{"compound": "MgHfIrGa", "space_group": "F4̄3m", "method": "DFT (LDA)", "Poisson's ratio (Hill average)": 0.351}
{"compound": "γ-CuBr", "system": "at 1.5 GPa", "method": "DFT-PBEsol", "Poisson's ratio (Hill average)": 0.412, "longitudinal speed of sound in a polycrystal [km/s]": 3.741, "transverse speed of sound in a polycrystal [km/s]": 1.450, "elastic Debye temperature [K]": 176.6, "measured": "CuBr (F-43m) at ambient pressure: longitudinal speed of sound = 3.33 km/s (single crystal, low temperature, resonant Brillouin scattering), Debye temperature = 207 K (300 K)"}
{"compound": "CaSiF₆", "space_group": "Fm3̄m", "method": "DFT (LDA)", "Poisson's ratio (Hill average)": 0.329, "longitudinal speed of sound in a polycrystal [km/s]": 6.828, "transverse speed of sound in a polycrystal [km/s]": 3.447, "elastic Debye temperature [K]": 471.3}
{"compound": "KBaAs", "space_group": "F-43m", "method": "PBEsol+D3(BJ)", "Poisson's ratio (Hill average)": 0.313, "longitudinal speed of sound in a polycrystal [km/s]": 3.327, "transverse speed of sound in a polycrystal [km/s]": 1.735, "elastic Debye temperature [K]": 174.3}
{"compound": "Ba₂MgSeO₆", "space_group": "Fm3̄m", "method": "DFT-PBEsol", "Poisson's ratio (Hill average)": 0.242, "longitudinal speed of sound in a polycrystal [km/s]": 6.103, "transverse speed of sound in a polycrystal [km/s]": 3.561, "elastic Debye temperature [K]": 507.1}
{"compound": "Pt2CuAl", "space_group": "Pmmm", "method": "DFT-PBEsol", "Poisson's ratio (Hill average)": 0.331, "longitudinal speed of sound in a polycrystal [km/s]": 4.760, "transverse speed of sound in a polycrystal [km/s]": 2.392, "elastic Debye temperature [K]": 334.5}
{"compound": "TiGeP₂O", "space_group": "Cc", "method": "DFT-PBEsol", "Poisson's ratio (Hill average)": 0.148, "longitudinal speed of sound in a polycrystal [km/s]": 3.317, "transverse speed of sound in a polycrystal [km/s]": 2.132, "elastic Debye temperature [K]": 261.2}
{"compound": "B1 ScAs", "method": "DFT-r2SCAN", "Poisson's ratio (Hill average)": 0.229, "longitudinal speed of sound in a polycrystal [km/s]": 5.966, "transverse speed of sound in a polycrystal [km/s]": 3.538, "elastic Debye temperature [K]": 425.4}
{"compound": "PtPdAgZn", "space_group": "Pmmm", "method": "DFT-PBEsol", "Poisson's ratio (Hill average)": 0.361, "longitudinal speed of sound in a polycrystal [km/s]": 4.352, "transverse speed of sound in a polycrystal [km/s]": 2.027, "elastic Debye temperature [K]": 276.8}
{"compound": "ScIrRh₆", "space_group": "Fm3̄m", "method": "DFT-PBEsol", "Poisson's ratio (Hill average)": 0.255, "longitudinal speed of sound in a polycrystal [km/s]": 6.129, "transverse speed of sound in a polycrystal [km/s]": 3.516, "elastic Debye temperature [K]": 483.1}
{"compound": "CsK2P", "space_group": "Fm-3m", "method": "DFT-PBEsol", "Poisson's ratio (Hill average)": 0.283, "longitudinal speed of sound in a polycrystal [km/s]": 3.068, "transverse speed of sound in a polycrystal [km/s]": 1.689, "elastic Debye temperature [K]": 175.4}
{"compound": "Ba3ZnO", "space_group": "Pm-3m", "method": "DFT-PBEsol", "Poisson's ratio (Hill average)": 0.313, "longitudinal speed of sound in a polycrystal [km/s]": 3.150, "transverse speed of sound in a polycrystal [km/s]": 1.642, "elastic Debye temperature [K]": 174.2}